1. Pd5CuZn2 [Pbam]: DFT (r2SCAN) electric field gradient Vzz at Cu 0.33 ×10²¹ V/m², EFG asymmetry (Cu) 0.48, absolute value of the nuclear quadrupole coupling constant of copper 1.77 MHz, highest NQR transition frequency for Cu 0.917 MHz, electric field gradient Vzz at Zn 1.13 ×10²¹ V/m², EFG asymmetry (Zn) 0.02
2. AlInCu2Se4 [I-42m, no. 121]: DFT (r2SCAN) electric field gradient Vzz at Cu -0.91 ×10²¹ V/m², EFG asymmetry (Cu) 0.00, absolute value of the nuclear quadrupole coupling constant of copper 4.86 MHz, highest NQR transition frequency for Cu 2.43 MHz, electric field gradient Vzz at In 3.15 ×10²¹ V/m², EFG asymmetry (In) 0.00
3. Sc7FeCl12 [R-3, no. 148]: DFT (r2SCAN) electric field gradient Vzz at Fe 7.83 ×10²¹ V/m², EFG asymmetry (Fe) 0.01
4. Cu2PtMgSc4 [R-3m, no. 166]: DFT (r2SCAN) electric field gradient Vzz at Mg -0.88 ×10²¹ V/m², EFG asymmetry (Mg) 0.00, absolute value of the nuclear quadrupole coupling constant of magnesium 4.22 MHz, highest NQR transition frequency for Mg 1.27 MHz, electric field gradient Vzz at Cu 1.13 ×10²¹ V/m², EFG asymmetry (Cu) 0.00
5. AgTaNbS4 [P3m1]: r²SCAN+rVV10 electric field gradient Vzz at Nb -1.31 ×10²¹ V/m², EFG asymmetry (Nb) 0.00, absolute value of the nuclear quadrupole coupling constant of niobium 10.1 MHz, highest NQR transition frequency for Nb 1.69 MHz
6. Ta6Mn5Ru [Immm]: DFT (r2SCAN) electric field gradient Vzz at Ru 0.97 ×10²¹ V/m², EFG asymmetry (Ru) 0.82, absolute value of the nuclear quadrupole coupling constant of ruthenium 10.8 MHz, highest NQR transition frequency for Ru 2.93 MHz
7. MnBi2S4 [Fd-3m, no. 227]: r²SCAN+rVV10 electric field gradient Vzz at Bi -4.39 ×10²¹ V/m², EFG asymmetry (Bi) 0.00, absolute value of the nuclear quadrupole coupling constant of bismuth 44.8 MHz, highest NQR transition frequency for Bi 7.47 MHz, electric field gradient Vzz at Mn 0.00 ×10²¹ V/m², electric field gradient Vzz at S 2.93 ×10²¹ V/m²
8. ZrMgY [Pmmn, no. 59]: DFT (r2SCAN) electric field gradient Vzz at Zr -7.45 ×10²¹ V/m², EFG asymmetry (Zr) 0.77, absolute value of the nuclear quadrupole coupling constant of zirconium 31.7 MHz, highest NQR transition frequency for Zr 8.71 MHz
9. Sc4As3 [I-43d, no. 220]: DFT (r2SCAN) electric field gradient Vzz at Sc 0.12 ×10²¹ V/m², EFG asymmetry (Sc) 0.00, absolute value of the nuclear quadrupole coupling constant of scandium 0.627 MHz, highest NQR transition frequency for Sc 0.134 MHz, electric field gradient Vzz at As 6.41 ×10²¹ V/m², EFG asymmetry (As) 0.00
10. Sn3Ag2Te4 [C2/m, no. 12]: r²SCAN+rVV10 electric field gradient Vzz at Ag 3.31 ×10²¹ V/m², EFG asymmetry (Ag) 0.55
11. TaKSe3 [P6_3mc, no. 186]: r²SCAN+rVV10 electric field gradient Vzz at K 0.80 ×10²¹ V/m², EFG asymmetry (K) 0.00, absolute value of the nuclear quadrupole coupling constant of potassium 1.17 MHz, highest NQR transition frequency for K 0.584 MHz, electric field gradient Vzz at Ta -9.38 ×10²¹ V/m², EFG asymmetry (Ta) 0.00
12. calcium orthoborate [Pnnm, no. 58]: DFT (r2SCAN) electric field gradient Vzz at B 2.74 ×10²¹ V/m², EFG asymmetry (B) 0.05, absolute value of the nuclear quadrupole coupling constant of boron 2.69 MHz, highest NQR transition frequency for B 1.35 MHz
13. PdTi2ZrN [P4/mmm, no. 123]: DFT (r2SCAN) electric field gradient Vzz at Zr -11.0 ×10²¹ V/m², EFG asymmetry (Zr) 0.00, absolute value of the nuclear quadrupole coupling constant of zirconium 46.8 MHz, highest NQR transition frequency for Zr 14.0 MHz, electric field gradient Vzz at Ti -9.25 ×10²¹ V/m², EFG asymmetry (Ti) 0.07
14. InRh5Zr2B2 [P4/mbm, no. 127]: DFT (r2SCAN) electric field gradient Vzz at Zr -2.94 ×10²¹ V/m², EFG asymmetry (Zr) 0.42, absolute value of the nuclear quadrupole coupling constant of zirconium 12.5 MHz, highest NQR transition frequency for Zr 3.64 MHz, electric field gradient Vzz at In 4.90 ×10²¹ V/m², EFG asymmetry (In) 0.00
15. SnK4As2F14 [P-1, no. 2]: DFT (r2SCAN) electric field gradient Vzz at Sn 2.02 ×10²¹ V/m², EFG asymmetry (Sn) 0.83, electric field gradient Vzz at As -22.8 ×10²¹ V/m², EFG asymmetry (As) 0.33, absolute value of the nuclear quadrupole coupling constant of arsenic 171 MHz, highest NQR transition frequency for As 87.1 MHz
16. Ag2ScAlTe4 [I-4]: r²SCAN+rVV10 electric field gradient Vzz at Sc -1.18 ×10²¹ V/m², EFG asymmetry (Sc) 0.00, absolute value of the nuclear quadrupole coupling constant of scandium 6.25 MHz, highest NQR transition frequency for Sc 1.34 MHz, electric field gradient Vzz at Al -0.075 ×10²¹ V/m², EFG asymmetry (Al) 0.00
17. TiCs2Te2Se [P-1, no. 2]: r²SCAN+rVV10 electric field gradient Vzz at Ti 3.82 ×10²¹ V/m², EFG asymmetry (Ti) 0.09, absolute value of the nuclear quadrupole coupling constant of titanium 22.8 MHz, highest NQR transition frequency for Ti 4.89 MHz, electric field gradient Vzz at Se 3.00 ×10²¹ V/m², EFG asymmetry (Se) 0.91
18. BeTlNaI4 [P2_1/m, no. 11]: r²SCAN+rVV10 electric field gradient Vzz at Na 0.41 ×10²¹ V/m², EFG asymmetry (Na) 0.53, absolute value of the nuclear quadrupole coupling constant of sodium 1.02 MHz, highest NQR transition frequency for Na 0.534 MHz, electric field gradient Vzz at Tl -5.11 ×10²¹ V/m², EFG asymmetry (Tl) 0.12
19. Ga2ZnCoBa [P4/mmm, no. 123]: DFT (r2SCAN) electric field gradient Vzz at Ba -0.53 ×10²¹ V/m², EFG asymmetry (Ba) 0.00, absolute value of the nuclear quadrupole coupling constant of barium 3.02 MHz, highest NQR transition frequency for Ba 1.51 MHz, electric field gradient Vzz at Co -1.84 ×10²¹ V/m², EFG asymmetry (Co) 0.00
20. TlLiCs2Br5 [Cmc2_1, no. 36]: r²SCAN+rVV10 electric field gradient Vzz at Li 0.16 ×10²¹ V/m², EFG asymmetry (Li) 0.46, absolute value of the nuclear quadrupole coupling constant of lithium 0.156 MHz, highest NQR transition frequency for Li 0.081 MHz, electric field gradient Vzz at Tl 4.96 ×10²¹ V/m², EFG asymmetry (Tl) 0.16
21. In2YNaBr6 [R3, no. 146]: r²SCAN+rVV10 electric field gradient Vzz at Na 0.23 ×10²¹ V/m², EFG asymmetry (Na) 0.00, absolute value of the nuclear quadrupole coupling constant of sodium 0.575 MHz, highest NQR transition frequency for Na 0.287 MHz, electric field gradient Vzz at Y 0.90 ×10²¹ V/m², EFG asymmetry (Y) 0.00
22. Na2Ca2F7 [P-4m2]: DFT (r2SCAN) electric field gradient Vzz at Na 1.26 ×10²¹ V/m², EFG asymmetry (Na) 0.26, absolute value of the nuclear quadrupole coupling constant of sodium 3.18 MHz, highest NQR transition frequency for Na 1.61 MHz, electric field gradient Vzz at Ca 0.71 ×10²¹ V/m², EFG asymmetry (Ca) 0.60
23. Al2GaLa8 [C2/m, no. 12]: DFT (r2SCAN) electric field gradient Vzz at Ga -4.00 ×10²¹ V/m², EFG asymmetry (Ga) 0.96, absolute value of the nuclear quadrupole coupling constant of gallium 16.5 MHz, highest NQR transition frequency for Ga 9.44 MHz, electric field gradient Vzz at Al -1.33 ×10²¹ V/m², EFG asymmetry (Al) 0.47
24. Rb2KNaCl4 [Imma]: r²SCAN+rVV10 electric field gradient Vzz at K -1.18 ×10²¹ V/m², EFG asymmetry (K) 0.50, absolute value of the nuclear quadrupole coupling constant of potassium 1.71 MHz, highest NQR transition frequency for K 0.892 MHz, electric field gradient Vzz at Na 0.23 ×10²¹ V/m², EFG asymmetry (Na) 0.86